When interstitial O at the As core of the 30° Shockley partial in GaAs in F-43m (Burgers vector 1/6⟨112⟩, line along ⟨110⟩, glide plane (111), core structure: glide set, with its core atoms paired along the line, one defect per 16.0 Å of line) is calculated with r²SCAN, the distance between oxygen and its closest atom in the bulk, charge 0 is 1.75 Å, the Löwdin atomic charge on O in the bulk (q = 0) is -0.73 e and the relaxation volume Ω_rel in the bulk for charge state 0 is 13.2 Å^3.